Formula  Symmetry  Case  Functional  Remark  Result
La$_2$MnPt$_9$  P4/mmm  neutral platinum-site vacancy ($\mathrm{V_{Pt}}$) (site 3 of 4), 24-atom supercell  TM  -  near-Fermi-level density of states (DOS, window half-width ≈ 0.4 eV) 0.662 states/eV per atom; spin polarization P close to the Fermi level 9.00 %; net spin magnetisation per cell 9.146 μB; maximum site-projected spin moment 3.921 μB
YZr$_2$N$_3$  P-3m1  zirconium-site hafnium ($\mathrm{Hf_{Zr}}$), 1/8 substitution  N12  -  near-Fermi-level density of states (DOS, window half-width ≈ 0.4 eV) 0.281 states/eV per atom
HfNAt  -  O substituting for N in a sheet, 1 in 8  DFT (r2SCAN)  doubtful  substitutional energy -1.50 eV
PuRh$_3$  Pm-3m  rhodium-site nickel ($\mathrm{Ni_{Rh}}$), 1/24 substitution  DFT (LDA)  -  near-Fermi-level density of states (DOS, window half-width ≈ 0.4 eV) 2.146 states/eV per atom; spin polarization P close to the Fermi level 64.60 %; net spin magnetisation per cell 24.84 μB; maximum site-projected spin moment 3.775 μB
V4Ni3  P6/mmm  -  r²SCAN+rVV10  -  ΔH$_f$ -0.19 eV/atom
RuRh3Al4  Pmmm  neutral Ru-on-Rh antisite (site 1 of 2), 32-atom cell, from the pure elements  DFT (r2SCAN)  -  defect formation enthalpy ΔH$_f$ 0.72 eV
SrPtAs  -  (11-20)-oriented film, ≈11-Å-thick layer with the outermost Sr substituted by Ca, indices in the ordered crystal's lattice basis  HISS+SOC  -  near-Fermi-level density of states (DOS, window half-width ≈ 0.2 eV) 0.264 states/eV per atom
TaW$_4$N$_5$  Cm  neutral oxygen interstitial defect ($\mathrm{O_{i}}$), 30-atom simulation cell, with respect to the elemental phases  hybrid DFT (HSE06)  doubtful: it includes the strain energy of another functional's geometry  defect formation enthalpy ΔH$_f$ 3.21 eV
Mg2NiIn8  P4/mmm  neutral C interstitial, 33-atom cell  DFT (LDA)  -  near-Fermi-level density of states (DOS, window half-width ≈ 0.4 eV) 0.419 states/eV per atom
SrZn2As2  I4/mmm  (101) surface, 11.5 Å film  DFT-PBEsol  -  surface energy γ 0.62 J/m^2
Si2CGe  C2/m  (010) surface, 8.8 Å film  DFT (r2SCAN)  -  work function 4.59 eV
Sr2CN2ClBr  Cm  Ga substituting for C, 25% Ga  DFT (LDA)  -  net spin magnetisation per cell 1 μB; maximum site-projected spin moment 0.214 μB